Computed values

| formula | system | method | remark | result |
|---|---|---|---|---|
| Al2O3 (amorphous, clean surface) | etch step CCl4(g) → CCl3 (near the surface, with no covalent bond to it) + Cl (on 1 Al), with the surface's Al-O formed, where the CCl3 is held as a cation (CCl4 breaking its C-Cl bond), computational cell spanning 1.11 nm² in the surface plane | HSE06-D3(BJ)//r2SCAN+rVV10 | not checked against measurements; one patch of a glass that a learned potential made | barrier height ΔE‡ above the adsorbed pre-reaction complex 0.50 eV; saddle-point energy relative to the separated-reactant asymptote -0.23 eV; reverse activation energy 0.18 eV; effective barrier (largest energy rise from an earlier to a later state along the pathway) 0.50 eV |
| germanium (100) surface in the 2×1 reconstruction with one fluorine atom at each end of every dimer | etch step (*Ge)GeF3 + HCl(g) → *GeH + GeClF3(g) (HCl breaking the last Ge-Ge back bond; once the site has reacted with 2 F2), computational cell spanning 1.28 nm² in the surface plane | r2SCAN+rVV10 | this method missed its lab check on barriers; other bonds change too | barrier height ΔE‡ above the adsorbed pre-reaction complex 1.59 eV; saddle-point energy relative to the separated-reactant asymptote 1.18 eV |
| GaAs (110) surface, otherwise clean | reaction CH3* + H* → CH4(g) (recombinative desorption) at two bonded surface atoms (Ga-CH3 and Sb-H), cell cross-section 1.35 nm² parallel to the surface | ωB97M-V//r2SCAN+rVV10 | r2SCAN+rVV10 missed its lab check on barriers | E_act 1.52 eV; Eb,rev referenced to the adsorbed products 2.10 eV |
| α-cristobalite SiO2(101) surface with 4.9 single silanols/nm² | etch step (*CH2)SiF(CH3)2 + HF(g) → *CH3 + SiF2(CH3)2(g) (HF breaking the last Si-C back bond), computational cell spanning 1.63 nm² in the surface plane | HSE06-D3(BJ)//r2SCAN+rVV10 | r2SCAN+rVV10 missed its lab check on barriers | barrier height ΔE‡ above the adsorbed pre-reaction complex 1.63 eV; saddle-point energy relative to the separated-reactant asymptote 1.31 eV; reverse activation barrier with respect to the adsorbed final state 2.74 eV |
| InN (10-10) surface, otherwise clean | reaction Al(CH3)2* + H* → AlCH3* + CH4(g) (elimination from an adsorbed fragment; the group's CH3 leaves with the other site's H) at two bonded surface atoms (In-H and N-Al(CH3)2), cell cross-section 1.61 nm² parallel to the surface | HSE06-D3(BJ)//r2SCAN+rVV10 | not checked against measurements; the surface rearranged as it relaxed | activation barrier from the start of the path 1.66 eV |
| β-Si3N4(0001) surface with 6.0 NH2 groups and 6.0 NH groups per nm² | etch step (*N)2(*NH)SiCl + HF(g) → (*N)2(*NH)SiF + HCl(g) (HF replacing Cl), computational cell spanning 1.50 nm² in the surface plane | HSE06-D3(BJ)//r2SCAN+rVV10 | r2SCAN+rVV10 missed its lab check on barriers | barrier height ΔE‡ above the adsorbed pre-reaction complex 1.85 eV |
| hydrogen-passivated silicon (110) surface outside the reaction site | reaction SiH2CH3* → SiH* + CH4(g) (elimination from an adsorbed fragment; the group's CH3 leaves with one of its own H atoms) at two bonded surface atoms (Si-SiH2CH3 and Si-H), cell cross-section 1.25 nm² parallel to the surface | RPBE//r2SCAN+rVV10 | not checked against measurements | highest minimum-to-saddle barrier 2.63 eV |
| InSb(110) surface without adsorbates | reaction H2S(g) → SH* + H* (dissociative adsorption; SH goes to the In atom and H to the Sb atom) at two bonded surface atoms (bare In and bare Sb), cell cross-section 1.80 nm² parallel to the surface | ωB97M-V//r2SCAN+rVV10 | r2SCAN+rVV10 missed its lab check on barriers | ΔE‡ (from the adsorbed state) 1.33 eV; ΔETS with reactants at infinite separation as reference 0.66 eV; reverse activation energy 1.00 eV |
| hydroxylated m-HfO2(-111) surface with 2.3 nm⁻² terminal and 2.3 nm⁻² bridging OH | reaction O-H* + NbCl5 → O-NbCl4* + HCl (first ligand exchange), calculated in a cell of 1.31 square nanometers | rev-vdW-DF2//r2SCAN+rVV10 | r2SCAN+rVV10 missed its lab check on barriers; other bonds change too; the saddle covers only part of the step | intrinsic activation energy (adsorbed state to transition state) 0.82 eV; saddle-point energy relative to the reactant asymptote -1.82 eV; backward barrier from an intermediate 0.33 eV |
| amorphous phase of TiO2 | reaction Ti-O + H2S → Ti-SH + H-O of one molecule with one Ti-O bond, single reaction site chosen for low ETS and low E_product, 2.08 Å bond, first shell of attacked Ti: 5 O, of leaving O: 2 Ti, θ(Ti–O–Ti) = 143° | PBE0-D3(BJ) on r2SCAN+rVV10 geometries | barely checked against measurements; a learned potential made the glass; other bonds change too; probably about 0.2 eV too low, to judge by coupled cluster on molecules; the search is unsure in glasses with a metal; includes the molecule's move from another atom, where it may react more easily; the attacked bond doesn't fully break | activation energy Ea from the lowest-energy pre-reaction state at the bond 0.43 eV |